First-principles data

HSE run on a-In2O3:O_i, where, in charge state 0, a peroxide bond joins an O with 2.16 and 2.22 Å bonds to In and an O with 2.11, 2.33 and 2.53 Å bonds to In (remark: a learned potential made the glass; not checked against measurements, and a related check on crystals missed; a single hole may be bound too weakly; one site in one model) finished: effective correlation energy U = -0.62 eV
HSE run on model 3 of an O vacancy near the interface of SiO2 on polar 4H-SiC faces, interface 2 between 4H-SiC (C face, (000-1)) and amorphous SiO2, 5.2 Å into the SiO2, 2 Si nearest neighbours (remark: one site in one model; not converged with the cell's size; this method missed its lab check) finished: effective correlation energy U (charge +1) = -0.95 eV
HISS run on oxygen vacancy (V_O) close to the interface between amorphous Y2O3 and amorphous SiO2, z = 2.7 Å into a-Y2O3 (z = 0 at interface 1), bonding neighbors: 4 Y (remark: one site in one model; not converged with the cell's size; the same calculation in HSE06 missed its lab check) finished: effective correlation energy U (charge -1) = 0.68 eV
HISS run on interstitial O atom in the vicinity of the a-HfO2/a-InGa3Zn2O8 interface, 0.1 Å deep in a-HfO2 from interface 2, 1 In + 2 O bonded in charge state +2, 2 Ga + 1 In + 1 Zn bonded in charge state -2 (remark: one site in one model; the defect moves or rebonds away from this site; its depth differs with its charge; the same calculation in HSE06 missed its lab check) finished: effective correlation energy U (charge +1) = 0.66 eV, effective correlation energy U (charge 0) = 1.90 eV
r²SCAN run on interstitial O atom in the vicinity of the a-HfO2/a-InGaZn4O7 interface, on the a-InGaZn4O7 side, 0.5 Å from interface 1, bonds: 2 O at charge +2, 2 Hf and 1 Zn at charge -2 (remark: one site in one model; the defect moves or rebonds away from this site; its depth differs with its charge; the same calculation in HSE06 missed its lab check) finished: effective correlation energy U (charge +1) = -0.83 eV, effective correlation energy U (charge 0) = 1.30 eV
r²SCAN run on interstitial N atom in the vicinity of the a-HfO2/a-In3GaZn2O8 interface, 0.6 Å into the amorphous In3GaZn2O8 from interface 2, bonded to 2 O at charge +3, bonded to 2 Hf + 1 In + 1 O at charge -1 (remark: one site in one model; includes a wider rearrangement of the stack; not converged with the cell's size; the same calculation in HSE06 missed its lab check) finished: effective correlation energy U (charge +2) = 0.47 eV, effective correlation energy U (charge +1) = -0.12 eV, effective correlation energy U (charge 0) = 0.72 eV
HSE run on interstitial C near the interface of Al2O3 on 4H-SiC(0001), 0.7 Å into the amorphous Al2O3 from interface 1, the Si face, (0001), of 4H-SiC against Al2O3, bonded to 1 C + 3 Si at charge +2, bonded to 4 Si at charge -2 (remark: one site in one model; includes a wider rearrangement of the stack; the defect moves or rebonds away from this site; not converged with the cell's size; this method missed its lab check) finished: effective correlation energy U (charge -1) = -1.10 eV
TASK run on vacant O site near the boundary between HfO2 and GaAs(110), 0.8 Å into the amorphous HfO2 from interface 1, the upper (110) face of GaAs against HfO2, at a site bonded to 1 Ga + 2 Hf (remark: one site in one model; a lower structure may be missing; the same calculation in HSE06 missed its lab check) finished: effective correlation energy U (charge +1) = -0.12 eV
HISS run on interstitial O defect in the near-interface region of an amorphous Al2O3/bixbyite In2O3(001) stack, interface 2, 2.7 Å into a-Al2O3, bonds to 1 Al + 1 In + 1 O (q = +2) and to 2 Al + 2 In (q = -2) (remark: one site in one model; not converged with the cell's size; its depth differs with its charge; the same calculation in HSE06 missed its lab check) finished: effective correlation energy U (charge +1) = -0.47 eV
TASK run on V_O near the HfO2/Ge(001) interface, 0.4 Å into the amorphous HfO2 from interface 1, the upper (001) face of Ge against HfO2, at a site bonded to 2 Ge + 1 Hf (remark: one site in one model; includes a wider rearrangement of the stack; the same calculation in HSE06 missed its lab check) finished: effective correlation energy U (charge -1) = -0.50 eV
r²SCAN run on Zn substituting for Si near the a-SiO2/a-InGaZnO4 interface, z = 1.0 Å into a-SiO2 (z = 0 at interface 1), bonding neighbors: 4 O (remark: one site in one model; not converged with the cell's size; the same calculation in HSE06 missed its lab check) finished: effective correlation energy U (charge -1) = 0.32 eV
HISS run on a-InGaZnO4:O_i, at a site where it rests at charge 0 as a peroxide ion, with O bonded to Ga at 1.86 Å, and O bonded to Zn at 2.01 Å, In at 2.15 Å (remark: a learned potential made the glass; not checked against measurements, and a related check on crystals missed; a single hole may be bound too weakly; one site in one model; includes a lasting rearrangement of the glass; a lower form of another sort isn't counted) finished: effective correlation energy U = -1.35 eV
HSE run on interstitial O near the interface of monoclinic HfO2(001) on amorphous SiO2, 2.1 Å into the monoclinic HfO2 from interface 1, bonded to 1 O at charge +2, bonded to 1 Hf + 2 Si at charge -2 (remark: one site in one model; includes a wider rearrangement of the stack; the defect moves or rebonds away from this site; not converged with the cell's size; its depth differs with its charge; this method missed its lab check) finished: effective correlation energy U (charge +1) = -1.33 eV, effective correlation energy U (charge 0) = 1.56 eV
HSE run on N substituting for O near the a-Al2O3/a-InGaZnO4 interface, z = 5.2 Å into a-Al2O3 (z = 0 at interface 2), bonding neighbors: 3 Al (remark: one site in one model; a nearby site is lower; a lower state of another sort isn't counted; includes a wider rearrangement of the stack; not converged with the cell's size; an unsure charge correction; this method missed its lab check) finished: effective correlation energy U (charge +4) = 1.66 eV, effective correlation energy U (charge +3) = -1.22 eV
HSE run on an In vacancy near the interface of Al2O3 on As-terminated In0.5Ga0.5As(001), 5.4 Å into the In0.5Ga0.5As from interface 2, the lower As-terminated (001) face of In0.5Ga0.5As against Al2O3, at a site bonded to 4 As (remark: one site in one model; the defect moves or rebonds away from this site; this method missed its lab check) finished: effective correlation energy U (charge +2) = -0.08 eV, effective correlation energy U (charge +1) = 0.53 eV, effective correlation energy U (charge 0) = -0.40 eV
r²SCAN run on Ge on Si's site near the interface of HfO2/SiO2 on Si(001), 0.7 Å into the amorphous SiO2 from interface 2, the first interface of SiO2 with HfO2, at a site bonded to 4 O (remark: one site in one model; includes a wider rearrangement of the stack; not converged with the cell's size; the same calculation in HSE06 missed its lab check) finished: effective correlation energy U (charge -1) = -0.90 eV
HISS run on a Si vacancy near the interface of Si3N4 on Si(111), 7.0 Å into the Si from interface 1, at a site bonded to 4 Si (remark: one site in one model; the same calculation in HSE06 missed its lab check) finished: effective correlation energy U (charge +1) = 0.13 eV, effective correlation energy U (charge 0) = 0.78 eV
HSE06+D3(BJ) run on near-interfacial H_i defect in the a-SiO2/single-layer MoS2 heterostructure, monolayer MoS2, 0.4 Å from interface 2, O CN = 1 at q = +1, S CN = 1 at q = -1 (remark: one site in one model; includes a wider rearrangement of the stack; this method missed its lab check) finished: effective correlation energy U (charge 0) = -0.08 eV
r²SCAN run on near-interface Ga vacancy, Si3N4 on the polar faces of Al0.25Ga0.75N, interface 1 (Si3N4 against metal-polar (0001) Al0.25Ga0.75N), 5.8 Å into Al0.25Ga0.75N, bonded to 4 N (remark: one site in one model; a broken-symmetry spin state; the same calculation in HSE06 missed its lab check) finished: effective correlation energy U (charge 0) = 1.76 eV
r²SCAN run on a Si vacancy near the interface of pseudomorphic Si on Si0.75Ge0.25(001), 2.0 Å into the Si from interface 1, at a site bonded to 4 Si (remark: one site in one model; a nearby site is lower; a lower state of another sort isn't counted; the same calculation in HSE06 missed its lab check) finished: effective correlation energy U (charge +1) = 0.10 eV, effective correlation energy U (charge 0) = 0.49 eV, effective correlation energy U (charge -1) = 0.23 eV
HSE run on V_Si near the SiO2/Si0.25Ge0.75(001) interface (Si0.25Ge0.75 strain-relaxed), 1.0 Å into the Si0.25Ge0.75 from interface 1, at a site bonded to 1 Ge + 1 O + 2 Si (remark: one site in one model; a nearby site is lower; a lower state of another sort isn't counted; includes a wider rearrangement of the stack; its rebonding leaves an atom further out short of a bond; not converged with the cell's size; this method missed its lab check) finished: effective correlation energy U (charge -1) = 0.39 eV
r²SCAN run on oxygen vacancy near the a-SiO2/β-Ga2O3(010) interface, 2.4 Å into β-Ga2O3 from interface 1, site bonded to 4 Ga (remark: one site in one model; the same calculation in HSE06 missed its lab check) finished: effective correlation energy U (charge +1) = -0.66 eV
TASK run on interstitial H near the interface of Al2O3 on In-terminated InP(001), 9.1 Å into the InP from interface 1, the upper cation-terminated (001) face of InP against Al2O3, bonded to 1 P at charge +1, bonded to 1 In at charge -1 (remark: one site in one model; its depth differs with its charge; the same calculation in HSE06 missed its lab check) finished: effective correlation energy U (charge 0) = -0.69 eV
r²SCAN run on V_O near the Al2O3/Ge(001) interface, 6.0 Å inside the a-Al2O3 layer, measured from interface 2 at the lower Ge (001) face, site with 3 Al neighbours (remark: one site in one model; includes a wider rearrangement of the stack; not converged with the cell's size; a lower structure may be missing; the same calculation in HSE06 missed its lab check) finished: effective correlation energy U (charge +1) = 0.58 eV